Calculated properties

| Crystal | Space group | Case | Functional | Work function φ [eV] |
|---|---|---|---|---|
| monoclinic ScSe3 | P21/m | (001) face | r²SCAN+rVV10 | 5.90 |
| orthorhombic Sc3Bi2S | Immm | (010) face | DFT (PBEsol) | 3.69 |
| orthorhombic Zr4AlC2 | Cmcm | (130) face | DFT (r2SCAN) | 3.74 |
| Mg2RhZn3 | R-3m | (10-11) surface | DFT (r2SCAN) | 3.63 |
| CrRh6Ga5 | Cmmm | (100) surface | DFT (r2SCAN) | 4.81 |
| hexagonal Zr2GeTe | P63/mmc | (10-10) face | DFT (r2SCAN) | 3.95 |
| orthorhombic ZrCuSi | Pnma | (010) face | DFT (r2SCAN) | 4.17 |
| tetragonal CeZn2Al2 | I4/mmm | (100) face | DFT (r2SCAN) | 3.92 |